Computed values

| Crystal | Symmetry | Method | Remark | Calculated E<sub>onset</sub> − E<sub>g</sub> [eV] | Direct optical absorption onset E<sub>onset</sub> at 10 μm⁻¹ [eV] | Optical absorption coefficient for vertical transitions at a wavelength of 589 nm [per μm] | Photovoltaic efficiency limit of a 0.5 μm film from direct optical transitions [%] |
|---|---|---|---|---|---|---|---|
| K<sub>2</sub>TiPoS<sub>2</sub> | Cmcm | r²SCAN+rVV10 shifted to the HSE06 gap | - | 0.64 | 2.00 | 27 | 18.5 |
| CsInP | C2/m | r²SCAN+rVV10 shifted to the HSE06 gap | - | 0.61 | 2.20 | 6.4 | 15.9 |
| LiCrHfS4 | Imma | r²SCAN shifted to the HSE06 gap | - | 0.06 | 2.71 | 0.00 | 17.5 |
| Na2InPuI6 | R3 | r²SCAN+rVV10 shifted to the HSE06 gap | - | 0.06 | 4.09 | 0.00 | 15.2 |
| LiTl<sub>3</sub>Cl<sub>6</sub> | P2<sub>1</sub>/c | r²SCAN+rVV10 shifted to the HSE06 gap | - | 0.37 | 3.77 | 0.00 | 6.2 |
| Pm2NpN4 | Pbam | r²SCAN shifted to the HSE06 gap | 4f levels left out | 0.62 | 3.42 | 0.00 | 7.2 |
| double perovskite Bi<sub>2</sub>NiMnO<sub>6</sub> | P2<sub>1</sub>/c | r²SCAN+U shifted to the HSE06 gap | - | 0.46 | 3.01 | 0.0091 | 12.0 |
| ordered W<sub>0.5</sub>Mo<sub>0.5</sub>O<sub>2</sub> | Cmmm | r²SCAN+U shifted to the HSE06 gap | - | 1.09 | 1.90 | 19 | 1.7 |